Task: estimate the evGW0@r²SCAN result for In3Al2P3Sb2 (Imm2, #44) (+0.5% uniaxial strain along [100]).
Answer: theoretical smallest direct gap 1.213 eV

Task: estimate the SevenNet-0 (machine-learned potential) result for ErZrBi (P4/nmm) (at 1.5 GPa).
Answer: volume 26.0 Å³/atom

Task: estimate the r2SCAN meta-GGA result for In2Ga2AlSb5 (C222_1, #20) (+1% biaxial strain in the (001) plane).
Answer: volume 31.8 Å³/atom

Task: estimate the SevenNet-0 (machine-learned potential) result for LiOsBi2O6 (R3, #146).
Answer: bulk modulus 53 GPa

Task: estimate the DFT (PBEsol) result for Au9CuNi2 (Cmmm, #65).
Answer: lowest optical phonon at the zone centre (negative if imaginary) 65.78 cm⁻¹

Q: What does SG4 give for AlGaSSe2 (P43)?
A: The formation energy is -0.67 eV/atom.

Q: What does SG4 give for Ca2LuAu7P3 (I-4m2, #119)?
A: The volume is 19.2 Å³/atom.

Task: estimate the r2SCAN meta-GGA result for BaAuPdGe2 (I-4m2).
Answer: formation energy -0.59 eV/atom

Q: What does PBEsol+DMFT give for RuIr2Si2 (P-3m1, #164)?
A: The largest lasting moment of a d shell in the paramagnet is 0.139 μB, the largest instantaneous moment of a d shell is 1.405 μB and the mass enhancement of the quasiparticles is 1.103.

Q: What does PET-OMat-S (machine-learned potential) give for Pd5Ag (C2/m, #12)?
A: The volume is 15.7 Å³/atom.

Task: estimate the HSE12s result for YAg (Cmcm, #63).
Answer: lowest optical phonon at the zone centre (negative if imaginary) 86.54 cm⁻¹

Task: estimate the GW (G0W0 from HSE06) result for AlBrI2 (P-1, #2) (at 4 GPa).
Answer: theoretical smallest direct gap 4.744 eV

Task: estimate the DFT (PBEsol) result for VSiP (P4/nmm, #129) (on the lattice of TaSiP).
Answer: elastic constant C33 234.7 GPa, elastic constant C44 62.09 GPa, Poisson's ratio (Hill average) 0.148, longitudinal speed of sound in a polycrystal 7.165 km/s, transverse speed of sound in a polycrystal 4.607 km/s and elastic Debye temperature 613.0 K

Task: estimate the r2SCAN meta-GGA result for Sc2BiSb (P3m1, #156) (P3m1 order with 25% unlike pairs).
Answer: density of states within about 0.4 eV of the Fermi level 0.217 states/eV per atom

Task: estimate the DFT (PBEsol) result for PbZn3S2Se2 (Pmm2, #25).
Answer: electron effective mass 0.37 m_e

Task: estimate the r2SCAN meta-GGA result for Ga3Al3As2Sb4 (P3m1, #156).
Answer: elastic constant C44 27.88 GPa, Poisson's ratio (Hill average) 0.256, Vickers hardness (empirical estimate) 5.111 GPa, longitudinal speed of sound in a polycrystal 4.676 km/s, transverse speed of sound in a polycrystal 2.680 km/s and elastic Debye temperature 294.7 K

Task: estimate the DFT (PBEsol) result for Cu3NO3Se (R3c, #161) (remark: doubtful).
Answer: mean electronic relative permittivity 8.230 and long-wavelength refractive index (mean over directions) 2.869

Task: estimate the r2SCAN meta-GGA result for BaIn (Pm-3m, #221).
Answer: formation energy -0.51 eV/atom

Q: What does r2SCAN meta-GGA give for CH3N3O2S (P-1, #2) (remark: doubtful: it includes the strain energy of another functional's geometry)?
A: The formation energy is -0.19 eV/atom.

Task: estimate the revM06 result for Li2HgGeS3Se (Cc, #9).
Answer: theoretical band gap 4.05 eV

Task: estimate the HSE06+D3 result for Lu2CCl2 (R-3m, #166) (at 2 GPa).
Answer: electron effective mass 0.51 m_e

Task: estimate the DFT (PBEsol) result for Co6NiTa2V2 (P3m1) (-4.5% biaxial strain in the (0001) plane, other dimensions held).
Answer: density of states within about 0.4 eV of the Fermi level 0.773 states/eV per atom, energy relative to the unstrained cell 102.1 meV/atom and mean in-plane stress, positive in tension -33.51 GPa

Q: What does HSE06 hybrid DFT give for LaCoAl6 (P4/mmm, #123)?
A: The volume is 18.4 Å³/atom.

Q: What does DFT-LDA give for AuCu3-type PuAl3 (+3% biaxial strain in the (001) plane)?
A: The volume is 18.9 Å³/atom.

Task: estimate the HSE06 hybrid DFT result for VHg (P2_1/m, #11) (remark: doubtful).
Answer: density of states within about 0.2 eV of the Fermi level 0.471 states/eV per atom

Task: estimate the Stillinger-Weber (force field) result for Zn7S3Te4 (R3m, #160).
Answer: shear modulus (Hill average) 34.05 GPa, Young's modulus (Hill average) 90.95 GPa, elastic constant C11 166.5 GPa, elastic constant C12 82.29 GPa, elastic constant C13 58.41 GPa and elastic constant C33 118.7 GPa

Task: estimate the DFT (PBEsol) result for V3CrN4 (R-3m, #166) (remark: doubtful).
Answer: formation energy -1.03 eV/atom

Q: What does DFT (PBEsol) give for Mn4Fe2PbSn (P-4m2) (remark: not the ground state; doubtful: the cells may be in different spin or electronic states, so their differences needn't come from the stated change)?
A: The volume is 13.8 Å³/atom.

Q: What does HISS give for CaFeCl5 (C2/c, #15) (remark: not the ground state)?
A: The magnetic moment is 0.71 μB/atom.

Task: estimate the rVV10 result for W3VS6Se2 (P3m1, #156).
Answer: formation energy -0.81 eV/atom

Task: estimate the r2SCAN meta-GGA result for TiPd2 (I4/mmm, #139) (at 10 GPa).
Answer: change in volume -4.876 %

Task: estimate the r2SCAN meta-GGA result for V4Cr (R-3m, #166).
Answer: lattice constant a 4.161 Å, lattice constant c 12.83 Å, density 6.621 g/cm³, mean distance to the nearest neighbour 2.507 Å, shortest distance from V to its first shell of neighbours 2.489 Å and longest distance from V to its first shell of neighbours 2.931 Å